DFT results

Crystal & System & Method & Remark & Adsorbate-induced VL shift vs. the surface before adsorption [eV] \\
\hline
hydroxylated (001) surface of monoclinic HfO2 with 7.6 bridging OH groups per nm² & adsorbed product of the step O-H* + Ta(NtBu)(NEt2)3 → O-Ta(NtBu)(NEt2)2* + HNEt2, 0.95 nm⁻² coverage & r2SCAN on r2SCAN+rVV10 geometries & the product may have lower forms & -0.50 \\